HSE06 gives an O vacancy with added S near the interface of orthorhombic Hf<sub>0.5</sub>Zr<sub>0.5</sub>O<sub>2</sub>(100) on amorphous SiO<sub>2</sub> (0.3 Å from interface 1, on the orthorhombic Hf<sub>0.5</sub>Zr<sub>0.5</sub>O<sub>2</sub> side) (remark: one site in one model; the defect moves or rebonds away from this site; includes a wider rearrangement of the stack; its depth differs with its charge; this method missed its lab check) an E(+4/+2) − E<sub>v</sub>, orthorhombic Hf<sub>0.5</sub>Zr<sub>0.5</sub>O<sub>2</sub> of 2.45 eV.